Q: What does LAK on r2SCAN geometries give for an O atom (bonded to 1 Ga and 3 Zn; 2.68 Å from the defect) at an O vacancy (charge +2; the missing O was bonded to 2 In and 2 Zn; nearest metals Zn at 2.0 Å, In at 2.2 Å, In at 2.5 Å, Zn at 2.6 Å and Ga at 3.1 Å) in a-InGaZnO$_4$ (remark: such values missed their lab check; a learned potential made the glass; includes a lasting rearrangement of the glass)?
A: The quadrupole coupling C_Q of ¹⁷O is -4.39 MHz.